First-principles data

1. beta-Si3N4, Ge–C defect pair (Ge_Si–C_Si), net spin 0 μB at charge -2 and 1 μB at charge -3, in a metastable form at charge -2: DFT-r2SCAN (remark: one charge is never the lowest (negative U); other motions may carry the capture; one vibration describes it poorly; from an extrapolated curve; such barriers missed their lab check, and real ones can be far lower) activation barrier for capture of a hole at charge -3, Marcus model 0.70 eV
2. Si2N2O in Cmc21, Cu on Si's site, net spin 4 μB at charge +1 and 3 μB at charge 0: DFT-r2SCAN (remark: one charge would lose its carrier to a band; from an extrapolated curve; such barriers missed their lab check, and real ones can be far lower) activation barrier for capture of a hole at charge 0, Marcus model 0.19 eV
3. bixbyite In2O3, vacancy–Zn defect pair (v_In–Zn_In), on the In site with 6 O neighbours at a mean 2.18 Å and the In site with 6 O neighbours at a mean 2.19 Å, net spin 3 μB at charge +1 and 2 μB at charge 0: DD-r²SCAN (remark: the same atoms are lower as another defect; the spin is unsure; the carrier changes its orbital on the way; the host also self-traps holes; such barriers missed their lab check, and real ones can be far lower) activation barrier for capture of a hole at charge 0, Marcus model 0.01 eV
4. Si, Si–As defect pair (Si_i–As_Si), net spin 0 μB at charge +3 and 1 μB at charge +2: DFT-HSE06 (remark: one charge is never the lowest (negative U); the pair isn't bound at some charges; such barriers missed their lab check, and real ones can be far lower) Marcus barrier for electron capture in charge state +3 0.32 eV, classical h⁺ capture barrier (CCD curve crossing, q_initial = +2) 0.01 eV, activation barrier for capture of a hole at charge +2, Marcus model 0.00 eV
5. wurtzite AlN in P63mc, Re on Al's site, net spin 0 μB at charge 0 and 1 μB at charge -1, in a metastable form at charge -1: HISS (remark: such barriers missed their lab check, and real ones can be far lower) Marcus barrier for electron capture in charge state 0 0.15 eV
6. cubic Y2O3 in Ia-3, Ti atom occupying an Y lattice site (Ti_Y), on the Y site with 6 O neighbours at a mean 2.28 Å, net spin 1 μB at charge 0 and 2 μB at charge -1: DFT-HSE06 (remark: from an extrapolated curve; such barriers missed their lab check, and real ones can be far lower) Marcus barrier for electron capture in charge state 0 0.13 eV
7. monoclinic HfO2 in P21/c, Nb on Hf's site next to interstitial H, net spin 0 μB at charge +2 and 1 μB at charge +1, in a metastable form at charge +1: DD-r²SCAN (remark: the pair isn't bound at some charges; such barriers missed their lab check, and real ones can be far lower) Marcus barrier for electron capture in charge state +2 0.74 eV
8. sphalerite (ZnS), S-on-Zn antisite (S_Zn), net spin 0 μB at charge 0 and 1 μB at charge -1: HISS (remark: a lower electronic state was found; the carrier changes its orbital on the way; such barriers missed their lab check, and real ones can be far lower) Marcus barrier for electron capture in charge state 0 0.03 eV, activation barrier for capture of a hole at charge -1, Marcus model 0.14 eV
9. GaP, Pt atom occupying a Ga lattice site (Pt_Ga), net spin 0 μB at charge -1 and 1 μB at charge -2: HISS (remark: the spin is unsure; a lower electronic state was found; other motions may carry the capture; the carrier changes its orbital on the way; such barriers missed their lab check, and real ones can be far lower) activation barrier for capture of a hole at charge -2, Marcus model 1.65 eV
10. hexagonal La2O3 in P-3m1, C atom occupying an O lattice site (C_O), net spin 0 μB at charge +4 and 1 μB at charge +3, in a metastable form at charge +4: DFT-HSE06 (remark: one charge is never the lowest (negative U); such barriers missed their lab check, and real ones can be far lower) Marcus barrier for electron capture in charge state +4 0.30 eV
11. anatase TiO2 in I4_1/amd, Cr atom occupying a Ti lattice site (Cr_Ti), net spin 2 μB at charge +2 and 1 μB at charge +1: HISS (remark: the same atoms are lower as another defect; the spin is unsure; other motions may carry the capture; such barriers missed their lab check, and real ones can be far lower) Marcus barrier for electron capture in charge state +2 0.47 eV
12. BN in F-43m, Cr on B's site, net spin 2 μB at charge +1 and 3 μB at charge 0: DFT-HSE06 (remark: the carrier changes its orbital on the way; such barriers missed their lab check, and real ones can be far lower) Marcus barrier for electron capture in charge state +1 2.17 eV, classical h⁺ capture barrier (CCD curve crossing, q_initial = 0) 2.08 eV, activation barrier for capture of a hole at charge 0, Marcus model 1.76 eV